{"formula": "GeO4Si", "sg": "Cmmm", "case": "under uniaxial strain of +2.4% in the [001] direction", "xc": "PBEsol", "volume [Å³ per atom]": 8.7}
{"formula": "Tl2Ga2SbBi3", "sg": "Pm", "xc": "MACE-MPA-0 (machine-learned potential)", "volume [Å³ per atom]": 30.5}
{"formula": "C2MoTi", "sg": "R-3m", "xc": "PBE", "volume [Å³ per atom]": 10.2}
{"formula": "Al3GaN4", "sg": "Pmc21", "case": "Pmc21-ordered, unlike-pair fraction 33%", "xc": "PBE", "volume [Å³ per atom]": 10.9}
{"formula": "Cd2MgS3", "sg": "P3m1", "xc": "PET-OMat-S (machine-learned potential)", "volume [Å³ per atom]": 25.1}
{"formula": "Ge4NiPdPt2", "sg": "Pm", "case": "at 1.5 gigapascals", "xc": "WC", "volume [Å³ per atom]": 15.5}
{"formula": "Al2GaInO6", "sg": "R3", "case": "under uniaxial strain of -2% in the [0001] direction", "xc": "RPBE", "volume [Å³ per atom]": 10.2}
{"formula": "Al3Cu4Ru3", "sg": "Pm", "xc": "PBEsol", "volume [Å³ per atom]": 12.8}